First-principles data

tantalum diarsenide [C2/m, no. 12]
functional: r2SCAN+rVV10
atomic volume: 18 A^3/atom

Ba₂PbUO₆ [P2₁/c, no. 14]
functional: r²SCAN
atomic volume: 18 A^3/atom

(111) stannic fluoride surface [Fdd2, no. 43], different surface termination
functional: r2SCAN+rVV10
remark: perhaps lowered by a distortion
surface energy: 0.5 J m-2

magnesium carbodiimide [P6₃/mmc, no. 194]
functional: r²SCAN
calculated Eg: 4.2 eV